KCuO in I4/mmm, (110) surface | r2SCAN+rVV10 | ionization potential: 2.77 eV
ZrSn2O6 in P42/mnm | r2SCAN | mean atomic volume: 12.4 Å³/atom